Calculated properties

With vdW-DF-cx, we obtain for a two-dimensional structure of 2H-TaS2 (4 layers) a computed E_gap of 0.0 eV.
With DFT (PBE), we obtain for InAlGa2O6 in R3 a ρ_calc of 6.009 g/cm³, a mean NN distance of 1.953 Å, an a-axis lattice constant of 5.143 Å, a lattice parameter c of 13.65 Å, an average distance between Al and its 6 nearest neighbours of 1.962 Å and an average distance between In and its 6 nearest neighbours of 2.198 Å.
With vdW-DF-cx, we obtain for a V_S (q = 0) center (site 3 of 4) in MoNbS4 in R3m (24-atom cell) an average DOS within approximately ±0.4 eV of the Fermi level of 0.476 states/eV per atom.
With DFT (PBEsol), we obtain for AlNiHf in P-62m an average volume per atom of 15 Å³/atom.